DFT results

At the full matrix elements in PBEsol, on HSE06's bands level, Ga3O6Sc (R3) (carriers: electrons) shows a μn computed using full matrix elements of 270 cm²/Vs.

At the full matrix elements in PBEsol, on HSE06's bands level, Ag3Se3Y (R-3) (carriers: electrons) shows a μn computed using full matrix elements of 380 cm²/Vs.

According to full matrix elements in PBEsol, on HSE06's bands, Cd2CsMgPrS5 (P3m1) (carriers: electrons) has a μn computed using full matrix elements of 100 cm²/Vs.

At the full matrix elements in PBEsol, on HSE06's bands level, 3R-MoSe2 (R3m) (carriers: electrons) (remark: not converged) shows a μn computed using full matrix elements of 240 cm²/Vs.